DFT results

With HSE06 on r²SCAN geometries, we obtain for an O atom (bonded to 3 Ga; 2.70 Å from the defect) at an O vacancy holding one H (charge +1; as H on metal; the missing O was bonded to 1 In, 2 Ga and 1 Zn; nearest metals Ga at 1.9 Å, Zn at 2.1 Å, In at 2.3 Å, Ga at 2.5 Å and Ga at 2.9 Å) in a-InGaZnO4 (remark: such values missed their lab check; a learned potential made the glass) a quadrupole coupling C_Q of ¹⁷O of 5.67 MHz.